{"compound": "BuSH adsorbed on hydroxylated monoclinic ZrO2(-111), with 4.5 bridging OH per nm²", "system": "coverage 0.75 per nm², intact", "method": "HSE06-D3//r2SCAN+rVV10", "remark": "not checked against measurements; at best metastable, as a reacted form is lower in r2SCAN+rVV10; a bond of the surface opens", "electronic adsorption energy ΔE_ads, exothermic negative [eV]": -1.33}
{"compound": "I2 on hydroxylated α-Al2O3(0001) with 15.3 bridging OH per nm²", "system": "coverage 0.73 per nm², intact", "method": "r2SCAN+rVV10", "remark": "not checked against measurements", "electronic adsorption energy ΔE_ads, exothermic negative [eV]": -0.81}
{"compound": "MoF6 on clean Co(0001)", "system": "coverage 1.19 per nm², intact", "method": "rev-vdW-DF2", "remark": "the same calculation in r2SCAN+rVV10 missed its lab check; at best metastable, as a reacted form is lower in r2SCAN+rVV10", "electronic adsorption energy ΔE_ads, exothermic negative [eV]": -1.23}
{"compound": "SiMe3Cl adsorbed on bare Si(100), with buckled dimers (p(2×2))", "system": "coverage 0.85 per nm², intact", "method": "r2SCAN+rVV10", "remark": "this method missed its lab check; at best metastable, as a reacted form is lower in r2SCAN+rVV10", "electronic adsorption energy ΔE_ads, exothermic negative [eV]": -0.68}
{"compound": "SiH3(NMe2) adsorbed on fluorinated wurtzite ZnO(10-10), with 11.9 F per nm²", "system": "coverage 0.75 per nm², intact", "method": "ωB97M-V//r2SCAN+rVV10", "remark": "not checked against measurements; the surface is metastable, as it has a lower form; at best metastable, as a reacted form is lower in r2SCAN+rVV10; a bond of the surface opens", "electronic adsorption energy ΔE_ads, exothermic negative [eV]": -1.36}
{"compound": "ZrCp(NMe2)3 adsorbed on hydroxylated hexagonal La2O3(0001), with 10.0 OH per nm²", "system": "coverage 0.83 per nm², intact", "method": "HSE06-D3//r2SCAN+rVV10", "remark": "not checked against measurements; one of several forms of this termination; the surface is metastable, as it has a lower form", "electronic adsorption energy ΔE_ads, exothermic negative [eV]": -1.56}
{"compound": "SiCl4 at the β-Si3N4(0001) surface with F and NH densities of 6.0 and 6.0 per nm²", "system": "coverage 0.67 per nm², intact", "method": "r2SCAN+rVV10", "remark": "not checked against measurements", "electronic adsorption energy ΔE_ads, exothermic negative [eV]": -0.39}
{"compound": "EtOH adsorbed on amorphous SiO2 with 4.1 OH per nm²", "system": "coverage 0.69 per nm², intact", "method": "rev-vdW-DF2//r2SCAN+rVV10", "remark": "the same calculation in r2SCAN+rVV10 missed its lab check; one small patch, and a learned potential made the glass; the surface is metastable, as it has a lower form", "electronic adsorption energy ΔE_ads, exothermic negative [eV]": -0.97}
{"compound": "atomic F adsorbed on bare bixbyite In2O3(111)", "system": "coverage 0.56 per nm²", "method": "RPBE-D3//r2SCAN+rVV10", "remark": "not checked against measurements", "electronic adsorption energy ΔE_ads, exothermic negative [eV]": -2.61, "adsorption energy with respect to 1/2 F2(g) [eV]": -1.63}
{"compound": "BI3 adsorbed on bare Cu(111)", "system": "coverage 1.14 per nm², intact", "method": "r2SCAN+rVV10", "remark": "this method missed its lab check; at best metastable, as a reacted form is lower in r2SCAN+rVV10", "electronic adsorption energy ΔE_ads, exothermic negative [eV]": -2.43}
{"compound": "SiF3I surface species on a CoSi2(111) slab with silicon termination", "method": "RPBE//rev-vdW-DF2", "remark": "the same calculation in rev-vdW-DF2 missed its lab check", "adsorbate binding energy (negative = attractive) [eV]": 0.15, "reaction energy of formation from gaseous HF, SiH4, HI and H2 [eV]": -3.83}
{"compound": "SiH3N(CH3)2 surface species on a TaSi2(10-12) slab with silicon termination", "method": "RPBE//rev-vdW-DF2", "remark": "the same calculation in rev-vdW-DF2 missed its lab check; some starts fell apart, so it may be short-lived", "adsorbate binding energy (negative = attractive) [eV]": -0.51, "reaction energy of formation from gaseous CH4, NH3, SiH4 and H2 [eV]": 1.62}
{"compound": "SiCl4 adsorbed on Ru(0001)", "method": "r2SCAN+rVV10//rev-vdW-DF2", "remark": "the same calculation in rev-vdW-DF2 missed its lab check", "adsorbate binding energy (negative = attractive) [eV]": -0.85, "formation energy w.r.t. HCl(g) + SiH4(g) + H2(g) [eV]": -4.18}
{"compound": "Al(CH3)2Cl on Al/Ni-terminated NiAl(110) with 12.8 preadsorbed Al atoms/nm²", "system": "0.94 nm² cell", "method": "RPBE//rev-vdW-DF2", "remark": "the same calculation in rev-vdW-DF2 missed its lab check on clean surfaces", "adsorbate binding energy (negative = attractive) [eV]": -0.49, "ΔE_ads relative to the clean surface (positive = weaker adsorption) [eV]": -0.23}
{"compound": "adsorbed cyclo-CH2CH2CH2CH2CH2CH2 on the (110) surface of molybdenum", "method": "RPBE//rev-vdW-DF2", "remark": "the same calculation in rev-vdW-DF2 missed its lab check", "adsorbate binding energy (negative = attractive) [eV]": 0.35, "formation energy referenced to gas-phase CH4 and H2 [eV]": 5.06}
{"compound": "W(CO)6 on Cl-terminated Si0.5Ge0.5(100)-(2×1), with one Cl per dimer atom", "system": "coverage 0.82 per nm², intact", "method": "RPBE-D3//r2SCAN+rVV10", "remark": "not checked against measurements; one random arrangement of the alloy", "electronic adsorption energy ΔE_ads, exothermic negative [eV]": -0.32}
{"compound": "CoCp(CO)2 adsorbed on bare Ge(100), with buckled dimers (p(2×2))", "system": "coverage 0.78 per nm², intact", "method": "rev-vdW-DF2//r2SCAN+rVV10", "remark": "the same calculation in r2SCAN+rVV10 missed its lab check", "electronic adsorption energy ΔE_ads, exothermic negative [eV]": -1.02}
{"compound": "CH3NCH2 on a C54 TiSi2(131) surface terminated by both Si and Ti atoms (indexed with a < b < c)", "method": "r2SCAN+rVV10//rev-vdW-DF2", "remark": "the same calculation in rev-vdW-DF2 missed its lab check", "adsorbate binding energy (negative = attractive) [eV]": -2.39, "formation energy w.r.t. CH4(g) + NH3(g) + H2(g) [eV]": 1.10}
{"compound": "OH on clean Al(111)", "system": "coverage 0.91 per nm², intact", "method": "RPBE", "remark": "the same calculation in r2SCAN+rVV10 missed its lab check", "electronic adsorption energy ΔE_ads, exothermic negative [eV]": -3.49}
{"compound": "CH3I* on the N-terminated ε-TaN(10-11) surface", "method": "optB88-vdW//rev-vdW-DF2", "remark": "the same calculation in rev-vdW-DF2 missed its lab check", "adsorbate binding energy (negative = attractive) [eV]": -1.54, "formation energy w.r.t. CH4(g) + HI(g) + H2(g) [eV]": -0.91}
{"compound": "GaEt3 adsorbed on fluorinated monoclinic HfO2(001), with 7.6 bridging F per nm²", "system": "coverage 0.95 per nm², intact", "method": "RPBE-D3//r2SCAN+rVV10", "remark": "not checked against measurements; one of several forms of this termination; the surface is metastable, as it has a lower form", "electronic adsorption energy ΔE_ads, exothermic negative [eV]": -0.90}
{"compound": "AlHCl2/Al3Sc(111) with mixed Al/Sc termination", "method": "optB88-vdW//rev-vdW-DF2", "remark": "the same calculation in rev-vdW-DF2 missed its lab check", "adsorbate binding energy (negative = attractive) [eV]": -1.73, "formation energy (reference species: Al(s), HCl(g), H2(g)) [eV]": -3.64}
{"compound": "SiF4 adsorbed on amorphous InGaZnO4 with 6.9 OH per nm²", "system": "coverage 0.86 per nm², intact", "method": "RPBE-D3//r2SCAN+rVV10", "remark": "not checked against measurements; one small patch, and a learned potential made the glass; the surface is metastable, as it has a lower form; a bond of the surface opens", "electronic adsorption energy ΔE_ads, exothermic negative [eV]": -0.77}
{"compound": "CoCp(CO)2 adsorbed on bare anatase TiO2(101)", "system": "coverage 0.86 per nm², intact", "method": "RPBE-D3//r2SCAN+rVV10", "remark": "not checked against measurements", "electronic adsorption energy ΔE_ads, exothermic negative [eV]": -0.80}
{"compound": "cyclo[C(CH2CH3)(SiI3)CHCHCHCH] adsorbed on Ru/Si-terminated CsCl-type RuSi(110)", "method": "rev-vdW-DF2", "remark": "this method missed its lab check", "adsorbate binding energy (negative = attractive) [eV]": -1.42, "reaction energy of formation from gaseous CH4, SiH4, HI and H2 [eV]": 3.58}
{"compound": "atomic N adsorbed on bare rutile SnO2(110)", "system": "coverage 0.78 per nm²", "method": "r2SCAN+rVV10", "remark": "not checked against measurements; the gap nearly closes, so it's sensitive to the cell and method; depends on the slab's thickness; at best metastable, as a reacted form is lower in r2SCAN+rVV10", "electronic adsorption energy ΔE_ads, exothermic negative [eV]": -1.61, "adsorption energy with respect to 1/2 N2(g) [eV]": 3.19}
{"compound": "cyclo[CH2CH2CH2CH2CHCH] adsorbed on Si-terminated hexagonal MoSi2(10-11)", "method": "RPBE//rev-vdW-DF2", "remark": "the same calculation in rev-vdW-DF2 missed its lab check", "adsorbate binding energy (negative = attractive) [eV]": -0.51, "formation energy referenced to gas-phase CH4 and H2 [eV]": 5.52}
{"compound": "HNMe2 adsorbed on bare TiN(100)", "system": "coverage 0.86 per nm², intact", "method": "r2SCAN+rVV10", "remark": "this method missed its lab check", "electronic adsorption energy ΔE_ads, exothermic negative [eV]": -1.15}
{"compound": "MoO2Cl2 adsorbed on monolayer MoS2 (freestanding)", "system": "coverage 0.72 per nm², intact", "method": "HSE06-D3//r2SCAN+rVV10", "remark": "not checked against measurements", "electronic adsorption energy ΔE_ads, exothermic negative [eV]": -0.72}
{"compound": "AlI3 adsorbed on Al/Ir-terminated IrAl(110) precovered with 7.8 Cl per nm²", "system": "1.02 nm² cell", "method": "RPBE//rev-vdW-DF2", "remark": "the same calculation in rev-vdW-DF2 missed its lab check on clean surfaces; the layer rearranges into a higher form than its reference, and a lower one may exist", "adsorbate binding energy (negative = attractive) [eV]": 0.74}
{"compound": "SiClI3 surface species on a Mo3Si(110) slab with silicon termination", "method": "r2SCAN+rVV10//rev-vdW-DF2", "remark": "the same calculation in rev-vdW-DF2 missed its lab check; some starts fell apart, so it may be short-lived", "adsorbate binding energy (negative = attractive) [eV]": -2.34, "reaction energy of formation from gaseous HCl, SiH4, HI and H2 [eV]": -5.20}
{"compound": "HCl on the Al-terminated CuAl2(001) slab (θ phase, initial Cl adatom density 9.6 per nm²)", "system": "1.46 nm² cell", "method": "r2SCAN+rVV10//rev-vdW-DF2", "remark": "the same calculation in rev-vdW-DF2 missed its lab check on clean surfaces; the surface itself rearranges; the layer has a lower arrangement that the search missed; may include a further rebuilding of the surface", "adsorbate binding energy (negative = attractive) [eV]": -0.46}